Calculated properties

[r2SCAN meta-GGA] Ru substituted for Si at the coincidence interface of tetragonal MoSi2(110) and the Si-terminated 3C-SiC(111) surface, substituting on the most open Si site, one solute atom per 0.71 nm², matched at 4:9 surface cells, rotated by 0.1°, SiC strained by -2% and -2.3% (remark: not checked against measurements; an idealized interface, with no sites tried inside the SiC; may not be fully relaxed): impurity segregation energy with respect to a substitutional lattice site in bulk MoSi2 (negative if bound) = -2.58 eV
[r2SCAN+rVV10] initially clean Mo(211) after adsorption of 4.1 S atoms per nm², surface unit cell of 0.97 nm² (remark: r2SCAN+rVV10's magnetism here may be an artefact; this method missed its lab check on level shifts): work function Φ = 4.28 eV, work function change relative to the unmodified surface = 0.08 eV
[r2SCAN+rVV10] single Nb atom on free-standing monolayer 1H-MoTe2 with a single Mo vacancy, relaxed adsorption geometry (remark: this method missed its lab check): normal distance to the central plane of the 2D layer = 2.95 Å
[PBEsol on HSE06 geometries] HfO2 (Pca2_1), Ti_Hf-H_i, charge -3, spin 1, about C1 symmetry, nucleus: Ti with 7 O at 2.18 to 2.41 Å, part of the defect and with the most spin (remark: transition-metal guests' couplings missed their lab check; the electron may be partly the host's own; the orbital term is left out, and may be large): ⁴⁷Ti anisotropic hyperfine coupling b (A∥ = a + 2b) = -2.15 MHz
[HSE06 + transition-state theory with r2SCAN prefactors] interstitial H in amorphous In-W-Zn-O with an In:W:Zn atomic ratio of 3:1:2, S1 (155-atom structural model) (remark: a learned potential made the glass; the activation energy is too high, to judge by measurements on In-Ga-Zn oxides): common logarithm of the defect's diffusion coefficient in cm² s⁻¹, charge state +1, 100 °C = -15.5, common logarithm of the defect's diffusion coefficient in cm² s⁻¹, charge state +1, 200 °C = -12.6, common logarithm of the defect's diffusion coefficient in cm² s⁻¹, charge state +1, 300 °C = -10.7, common logarithm of the defect's diffusion coefficient in cm² s⁻¹, charge state +1, 400 °C = -9.5
[r2SCAN on HSE06 geometries] hexagonal La2O3 (P-3m1), Zr on La's site next to a vacancy of O, charge 0, spin 1/2, on the O site with 4 La at a mean 2.39 Å, about Cs symmetry, nucleus: Zr with 4 O at 2.06 to 2.24 Å, part of the defect and with the most spin (remark: hardly checked against measurements for such a metal; this charge is never the stable one; the isotropic part lacks core polarization; in a test radical the isotropic part was over 25% off the all-electron value): b(⁹¹Zr) (axial hf coupling, A∥ = a + 2b) = -3.87 MHz
[r2SCAN+rVV10//rev-vdW-DF2] HfHNF adsorbed on Hf/N-terminated HfN(100) (remark: the same calculation in rev-vdW-DF2 missed its lab check): ΔE_f [Hf(s), HF(g), NH3(g), H2(g) reference] = -3.87 eV
[HSE06 on r2SCAN geometries] amorphous 10:1:1 indium-gallium-zinc oxide, O atom (bonded to 4 In; 3.94 Å from the defect) at interstitial H (charge -1; as H on metal; nearest metals In at 1.8 Å, In at 2.6 Å, In at 2.9 Å, In at 3.0 Å and In at 3.1 Å) (remark: such values missed their lab check; a learned potential made the glass; the structure isn't a minimum in HSE06; usually not the lowest form at this charge): ¹⁷O quadrupole coupling constant (C_Q) = 1.88 MHz
[DFT-LDA] polar orthorhombic (Pca21) ZrO2 with In on 6.25% of the cation sites and compensating vacancies on 1.56% of the O sites, clamped to the polar phase's (001) plane at 0% biaxial strain, in its own lowest orientation, one quasi-random Zr30In2O63 cell (remark: not checked against measurements): calculated E_gap (counting any defect levels) = 3.41 eV
[CCSD(T)//ωB97X-D3(BJ)] gas-phase dissociation PMe2(OiPr) → PMe2 + OiPr (remark: not checked against measurements): bond dissociation energy D_0 = 3.74 eV
[r2SCAN+rVV10] clean Cu(111) surface, band of the symmetric Mo-O stretch of O bonded to Cu and Mo (one mode per cell) at the reacting site after the step MoO2Cl2 → MoO2Cl* + Cl*, 0.9 nm² supercell (remark: the product may have lower forms): average length of the stretching bonds = 1.734 Å, Cartesian interatomic force constant along the bond = 36.2 eV/Å²
[rev-vdW-DF2] α-cristobalite SiO2(101) with 4.9 single silanols per nm², band of the antisymmetric Hf-Cl stretch of Cl bonded to Hf (one mode per cell) at the reacting site before the step O-HfCl3* + MeOH → O-HfCl2(OMe)* + HCl (earlier: HfCl4 binds at O-H and loses Cl as HCl), 1.6 nm² cell (remark: not checked against measurements; less sure, as it couples to atoms that were held): IR intensity per cell from the dynamic dipole normal to the surface = 4.5 km/mol
[DFT-LDA] polar orthorhombic (Pca21) HfO2 with Si on 6.25% of the cation sites and Sn on 6.25% of the cation sites, zero stress, single Hf28Si2Sn2O64 SQS, single domain, axis 1 ∥ long axis, axis 3 ∥ P (fluorite reference) (remark: not checked against measurements; the polar phase is strongly distorted): piezoelectric stress coefficient e33 = -2.12 C m⁻², piezoelectric stress coefficient e31 = -1.91 C m⁻², piezoelectric stress coefficient e32 = -1.17 C m⁻², piezoelectric stress coefficient e15 = -0.30 C m⁻², piezoelectric stress coefficient e24 = 0.97 C m⁻²
[r2SCAN meta-GGA] beta-Ga2O3 (C2/m), Be_Ga-Hf_Ga, charge 0, at a 6-fold site of Ga and a 4-fold site of Ga, C1 symmetry, atom: the defect's Be, with 4 O as neighbours: highest local vibrational mode (LVM) frequency with only this atom allowed to move = 686 cm^-1, second-highest vibrational wavenumber from the single-atom partial Hessian (all other atoms frozen) = 572 cm^-1, ν̃_E (softest axis, all other atoms fixed) = 503 cm^-1
[r2SCAN molecular dynamics] initially bare MgO(100), then modified (O replaced by 2 F: 0.7 per nm²), recoil ejection of F from the surface, kick along the outward normal to the F atom, which has 2 F-Mg bonds to the surface and is outermost, 1.41 nm² cell at 0 K, one trajectory after a recoil of 7.186 eV: displacement of F along the outward surface normal after 6.42 fs = 0.54 Å, displacement of F along the outward surface normal after 13.35 fs = 1.07 Å, displacement of F along the outward surface normal after 19.68 fs = 1.52 Å, displacement of F along the outward surface normal after 27.95 fs = 2.06 Å, displacement of F along the outward surface normal after 35.35 fs = 2.50 Å
[r2SCAN on HSE06 geometries] monoclinic ZrO2 (P2_1/c), Ca_Zr-Ta_Zr, charge 0, spin 1/2, about C1 symmetry, nucleus: O with 3 Zr at 2.06 to 2.23 Å, 2.61 Å from the atom with the most spin (remark: this charge is never the stable one; in a test radical the isotropic part was over 25% off the all-electron value): isotropic hyperfine parameter a for ¹⁷O = -19.6 MHz, uniaxial hyperfine constant b of the oxygen-17 nucleus (A∥ = a + 2b) = -15.4 MHz
[HSE06 ΔSCF on r2SCAN+rVV10 geometries] hydroxylated anatase TiO2 (001) facet with 4.7 singly coordinated OH groups per nm², surface Ti atom (bonded to 5 O, and to Cl of the adsorbate; 1.6 Å below the adsorbate-free surface's top heavy atom; one of 2 alike) beside intact adsorbed SiCl4, surface coverage 0.78 nm⁻² (remark: its lab check passed, but had no case like this; the real surface's full reconstruction is left out; its calibration, in a metal, may not carry over; less sure for a transition metal in a compound): BE(Ti 2p3/2) relative to E_vac of the surface prior to adsorption (single-line experimental calibration) = 463.74 eV
[HISS + transition-state theory with a kT/h prefactor] near-interface Si dangling bond with three Si back-bonds at HfO2/Si(001), 0.7 Å into the Si from interface 2, the lower (001) face of Si against HfO2, total charge 0, reaction: Si-H + HF → Si-F + H2 (remark: one path at one site in one model; not checked against measurements): log10 of the ZPE-corrected forward rate constant in s⁻¹ at 125 °C = -7.0, log10 of the ZPE-corrected forward rate constant in s⁻¹ at 400 °C = 1.4, log10 of the ZPE-corrected reverse rate constant in s⁻¹ at 125 °C = -18.3, log10 of the ZPE-corrected reverse rate constant in s⁻¹ at 400 °C = -5.3
[r2SCAN+rVV10] initially bare Au(111), after adsorbing 13.7 O per nm², reaction H2O(g) → O(surface) + H2(g), 0.87 nm² cell (remark: this method missed its lab check; a rebuilt layer, which a real surface needn't reach): average reaction energy from zero to this coverage = 2.35 eV
[r2SCAN meta-GGA] zinc-blende ZnS (F-43m), S on Zn's site, charge +2, Cs symmetry, further mode above the host's phonon bands: the 3rd highest of 7 calculated, largest on an S with 4 Zn as neighbours (remark: the structure may be metastable in r2SCAN; the ground state's spin is unsure; the defect has a further local mode, which wasn't calculated): harmonic wavenumber ν̃ = 380 cm^-1
[DFT (PBEsol)] GaN(10-10), with one NH2 on each top Ga and one H on each top N, band of the N-H stretch of weakly hydrogen-bonded NH bonded to Ga and Si (one mode per cell) at the reacting site after the step N-H* + SiMe3(NMe2) → N-SiMe3* + HNMe2, 1.0 nm² cell (remark: not checked against measurements; another conformer than in r2SCAN+rVV10; the product may have lower forms): IR intensity per cell from the dynamic dipole normal to the surface = 7.6 km/mol
[TASK on r2SCAN geometries] Zn2SnO4 (P4122) with W on 12.5% of the Zn sites (3.1×10²¹ cm⁻³), periodic array of neutral dopants, site beside 6 O, at the undoped r2SCAN lattice, site symmetry 2, no spin-orbit coupling (remark: not checked against measurements; one dopant per cell can't show mixed charge states): number of free electrons donated by each dopant atom = 1
[DFT (PBEsol)] polar orthorhombic (Pca21) Hf0.5Zr0.5O2 with N on 3.12% of the anion sites and compensating vacancies on 1.56% of the O sites, (111) film at +2% biaxial strain, one quasi-random Hf16Zr16O61N2 cell, single domain, axis 1 the long one and 3 along the polarization as counted from fluorite (remark: not checked against measurements): piezoelectric stress coefficient e33 = -1.14 C m⁻², piezoelectric stress coefficient e31 = -2.14 C m⁻², piezoelectric stress coefficient e32 = -1.65 C m⁻², piezoelectric stress coefficient e15 = -0.38 C m⁻², piezoelectric stress coefficient e24 = 0.67 C m⁻²
[r2SCAN with half a core hole] In-Zn-O in the amorphous phase (In:Zn at. ratio 5:1), mean spectrum of 8 random O atoms, quenched structure 1, no defects, broadening of 1 eV, energy axis shifted so the ZnO peak matches experiment (remark: such values missed their lab check; a learned potential made the glass): leading-edge position of the O K-edge XAS at σ_abs = 0.25 Mb = 531.29 eV, O K-edge absorption centroid position in the 528–548 eV window = 538.34 eV, energy position of peak 1 of 2 in the O K-edge X-ray absorption near-edge structure = 533.2 eV, energy of the 2nd of 2 peaks in the O K-edge XANES = 538.5 eV
[HSE06 hybrid DFT] Si-I, Au_Si-Ga_Si, charge +1, spin 1/2, about Cs symmetry, nucleus: Si with 3 Si at 2.33 to 2.37 Å and 1 Au at 2.44 Å, 4.09 Å from the atom with the most spin, mean of 2 alike (remark: rough, as it's sensitive to the k-mesh; the isotropic part lacks core polarization): isotropic ²⁹Si hyperfine parameter A_iso = -16.1 MHz, anisotropic part b of the silicon-29 hyperfine interaction (where A∥ = a + 2b) = -9.45 MHz
[r2SCAN+rVV10] Ru(0001), with a quarter layer of O in hcp hollows (2×2), band of the bend of CH bonded to two C and Pt (mixed with the rock of CH3 bonded to Pt; the 5th highest in wavenumber of 5 such; 3 modes per cell) at the reacting site after the step Pt(MeCp)Me3 → C9H15Pt* + H* (Pt(MeCp)Me3 dissociates at a C-H bond of the ring's methyl), 1.0 nm² cell (remark: such values missed their lab check in r2SCAN+rVV10; the product may have lower forms): harmonic wavenumber of the lowest mode in the band = 809 cm^-1, highest harmonic frequency in the band = 831 cm^-1
[HSE06 on r2SCAN+rVV10 geometries] monoclinic P21/c Hf0.5Zr0.5O2 co-doped with Si (3.12%) and Ce (3.12%) on the cation sublattice, stress-free, Hf15Zr15SiCeO64 SQS supercell, one configuration (remark: not checked against measurements): E − E_Pca2_1 = -61.8 meV per formula unit
[HSE06 on r2SCAN geometries] amorphous 2:1:2 indium-gallium-zinc oxide, O atom (bonded to 1 Ga and 3 Zn; 3.36 Å from the defect) at an O vacancy (charge 0; the missing O was bonded to 1 In, 1 Ga and 1 Zn; nearest metals Ga at 1.6 Å, In at 1.6 Å, Zn at 2.0 Å, In at 3.3 Å and Zn at 3.4 Å) (remark: such values missed their lab check; a learned potential made the glass): ¹⁷O quadrupole coupling constant (C_Q) = 3.23 MHz
[HSE06 hybrid DFT] alpha-Al2O3 (R-3c), La_Al-V_O, charge +1, spin 1/2, about C1 symmetry, nucleus: O with 4 Al at 1.85 to 1.98 Å, 1.95 Å from the atom with the most spin: atomic p spin population ρ_p (PAW sphere) = 0.033 electrons
[HISS] In vacancy near the interface of HfO2 on In-terminated InAs(001), 3.5 Å into the InAs from interface 2, the lower cation-terminated (001) face of InAs against HfO2, at a site bonded to 4 As (remark: one site in one model; shallow levels aren't counted; the defect moves or rebonds away from this site): thermodynamically stable charge state for all Fermi levels in the InAs gap = 1 e
[r2SCAN meta-GGA] (V_O + H) near the interface of polar-oriented GaN with overlying SiO2, 5.8 Å from the Ga-face GaN (0001) interface (interface 1) into the amorphous SiO2 (remark: one site in one model; not checked against measurements): binding energy of H relative to a free H atom (positive if bound), charge state 0 before and after binding = 2.29 eV, binding energy with respect to free atomic hydrogen for a Fermi level at the GaN conduction-band edge (positive means favourable) = 2.90 eV
[LDA on r2SCAN+rVV10 geometries] a shorted capacitor of polar (Pca21) Hf0.5Zr0.5O2 (001) between Ti-ended TiN(111) electrodes, 8 cation planes thick, ordered alloy, rock-salt TiN strained to fit the film, abrupt single-domain model, polarization counted from cubic fluorite, with 1/2 O removed and 1/2 N added for each outermost cation at its top interface, at the bottom electrode (remark: the same calculation in r2SCAN+rVV10 missed its lab check; includes any change in the interface's bonding): change in the interfacial barrier E_C − E_F on ferroelectric switching (P away from minus toward the electrode) = 0.51 eV